Q: What does RPBE//rev-vdW-DF2 give for hydrogen transfer from adsorbed COH to the Si-terminated (10-11) surface of hexagonal MoSi2 to form adsorbed CO?
A: The activation barrier from the adsorbed reactant is 0.81 eV.

Q: What does r2SCAN-D4//ωB97X-D3(BJ) give for electron-impact ion-pair formation from gas-phase (CF3)2C=CH2 giving CF3C(CF2)CH2⁺ and F⁻ (parent molecule: hexafluoroisobutene) (remark: not checked against measurements)?
A: The thermochemical threshold energy at 0 K is 9.57 eV.

Q: What does r²SCAN give for the selenium–vacancy pair in diamond cubic Si (No. 227) (N↑ − N↓ equivalent to 1 μB at q = +1 and 2 μB at q = 0) (remark: the spin is unsure; such values missed their lab check)?
A: The relaxation energy (charge +1, from the geometry of charge 0) is 0.15 eV, the Huang Rhys factor (charge +1, from the geometry of charge 0) is 12, the effective phonon energy (charge +1, along the +1/0 configuration coordinate) is 13 meV, the relaxation energy (charge 0, from the geometry of charge +1) is 0.20 eV, the Huang Rhys factor (charge 0, from the geometry of charge +1) is 14 and the effective phonon energy (charge 0, along the +1/0 configuration coordinate) is 14 meV.

Q: What does harmonic transition-state theory on r2SCAN+rVV10//rev-vdW-DF2 give for the reaction CH2CCH* → CHCCH* + H* on Si-terminated IrSi(011) (axes b < a < c) (remark: the same calculation in rev-vdW-DF2 missed its lab check on barriers)?
A: The log10 of the forward rate constant in s⁻¹ (200 °C) is -0.8, the log10 of the forward rate constant in s⁻¹ (300 °C) is 1.7, the log10 of the forward rate constant in s⁻¹ (400 °C) is 3.4 and the log10 of the backward rate constant in s⁻¹ (300 °C, per site at unit coverages) is 3.8.

Task: estimate the transition-state theory on optB88-vdW//r2SCAN+rVV10 (no better than guessing on published processes) result for the initial uptake of SiCl4 with no inhibitor on bare Ge(100), with buckled dimers (p(2×2)) versus amorphous SiO2 with 4.1 OH per nm² (precursor at 10 Pa) (remark: r2SCAN+rVV10 missed its lab check on sticking probabilities; first steps on ideal surfaces, not a film's selectivity; one patch of a glass that a learned potential made; the limits are for a further step that takes 1 s or no time; the reference surface relaxed to a lower form; the slab has a lower form; this approach missed its lab check on selectivity; uptake on bare Ge may be too low).
Answer: lower limit of log10 of the uptake rate on bare Ge over that on SiO2 (400 °C) 3.9, lower limit of log10 of the uptake rate on bare Ge over that on SiO2 (500 °C) 2.0, lower limit of log10 of the uptake rate on bare Ge over that on SiO2 (600 °C) 0.5, upper limit of log10 of the uptake rate on bare Ge over that on SiO2 (400 °C) 5.1, upper limit of log10 of the uptake rate on bare Ge over that on SiO2 (500 °C) 4.7 and upper limit of log10 of the uptake rate on bare Ge over that on SiO2 (600 °C) 4.4

Q: What does PBEsol ΔSCF on r2SCAN+rVV10 geometries give for a surface Ga atom (bonded to H and 3 O; 1.9 Å below the adsorbate-free surface's top heavy atom) beside reacted SiH(NMe2)3 (split into C6H18N3Si (on O and Zn) and H (on Ga)) on bare a-InGaZnO4 surface (adsorbed at an areal density of 0.86/nm²) (remark: its lab check passed, but had no case like this; one small patch, and a learned potential made the glass; its calibration, in a metal, may not carry over; other products may be lower)?
A: The core-level Ga 2p3/2 binding energy (from the vacuum level of the adsorbate-free surface, calibrated to one measured line) is 1122.64 eV.

Task: estimate the HISS + one-dimensional multiphonon theory with HSE06 coupling result for rhenium substituting for hafnium in monoclinic HfO2 (N↑ − N↓ equivalent to 1 μB at q = -4 and 0 μB at q = -5) (remark: an unsure charge correction; the repulsion is overstated; such values missed their lab check badly, and real capture can be far faster).
Answer: direct multiphonon capture cross-section at 300 K (electron capture at charge -4) 7.7e-22 cm²

Task: estimate the r2SCAN+rVV10 result for HfO2:Ca,Mo (6.25 and 6.25 cat%, respectively) in the monoclinic P21/c phase (fully relaxed, single Hf28Ca2Mo2O64 SQS).
Answer: mean Born effective charge of Ca 2.56 e, mean Born effective charge of Hf 5.19 e, mean Born effective charge of Mo 6.46 e and mean Born effective charge of O -2.55 e

Task: estimate the ωB97M-V//ωB97X-D3(BJ) result for the gas-phase dissociative ionization e⁻ + BBr3(thf) → BBr3 + THF⁺ + 2 e⁻ (thf: tetrahydrofuran) (remark: not checked against measurements).
Answer: thermochemical threshold energy at 0 K 10.10 eV

Task: estimate the HSE06 on r2SCAN geometries result for a Zn atom (bonded to 4 O at 1.92 to 2.12 Å) in amorphous In-Zn oxide (In:Zn = 1:1) (defect-free, quenched sample 2) (remark: such values missed their lab check; a learned potential made the glass).
Answer: quadrupole coupling C_Q of ⁶⁷Zn 21.7 MHz

Q: What does ωB97M-V without VV10//ωB97X-D3(BJ) give for gaseous SiMe(OMe) (name: methoxo(methyl)silicon) (remark: not checked against measurements)?
A: The mean static electronic polarizability is 9.57 Å³.

Task: estimate the RPBE ΔSCF on r2SCAN+rVV10 geometries result for a surface Ni atom (bonded to 4 Si, and to Cl of the adsorbate; 0.2 Å above the adsorbate-free surface's top heavy atom) beside intact adsorbed SiH3Cl on clean NiSi(010) surface (indexed in Pnma with b as the shortest axis) (adsorbed at an areal density of 0.89/nm²) (remark: its lab check passed, but had no case like this; the thin slab distorts; the surface is metastable, as it has a lower form; partly dissociated, with a bond stretched by over 18%; at best metastable, as a reacted form is lower).
Answer: core-level Ni 2p3/2 binding-energy shift (relative to the substrate's own line) -0.80 eV

Q: What does r²SCAN give for O on P's site next to a vacancy of In in zinc-blende InP (F-43m) (in its lowest form at each charge)?
A: The relaxation volume (charge -2, Fermi level at the valence band top) is -33.5 Å³, the relaxation volume (charge -2, Fermi level at the conduction band bottom) is -60.9 Å³, the slope of the formation energy with tensile biaxial strain in the (001) plane (charge -2, Fermi level at the valence band top) is 130 meV/%, the slope of the formation energy with tensile strain under uniaxial stress along [110] (charge -2, Fermi level at the valence band top, minimum over orientations) is 43 meV/% and the slope of the formation energy with tensile strain under uniaxial stress along [110] (charge -2, Fermi level at the valence band top, maximum over orientations) is 86 meV/%.

Q: What does HSE give for yttrium substituting for beryllium in wurtzite BeO (No. 186)?
A: The distance from the Y atom to its nearest neighbour, O (charge -2) is 2.09 Å, the displacement of the Y atom from the lattice site (charge -2) is 0.43 Å, the distance from the Y atom to its nearest neighbour, O (charge -3) is 2.10 Å and the displacement of the Y atom from the lattice site (charge -3) is 0.42 Å.

Task: estimate the r2SCAN+rVV10 result for perovskite SrTiO3 with 2 Nd for Sr and 1 Sr vacancy in 4 formula units (lowest arrangement found, stress-free, space group Cm) (remark: not checked against measurements).
Answer: mean bond length of Nd 2.570 Å, shortest bond of Nd 2.420 Å, effective coordination number of Nd 9.9, largest displacement of Nd from its ideal site 0.07 Å, mean bond length of Sr 2.694 Å and shortest bond of Sr 2.500 Å

Q: What does r²SCAN give for an additional aluminum atom in the amorphous Ti38B25N37 matrix (optimized from starting points in the largest free-volume pockets, avg. over sites) (remark: this method missed its lab check; a learned potential made the glass; some hops end in hardly any well; other atoms move most in some hops; single hops understate the barrier to diffusion)?
A: The barrier of the easiest single hop is 1.74 eV and the solution energy at the easiest hop's saddle (against bulk Al) is 1.75 eV.